crystal, theory, remark, "SD over sites of the filled KS defect level, q = -1 [eV]"
one H sitting in an O vacancy of amorphous Ga-Zn oxide having Ga:Zn = 5:1, HSE06, a learned potential made the glass; not checked against measurements; leaves out levels buried in the valence band, 0.31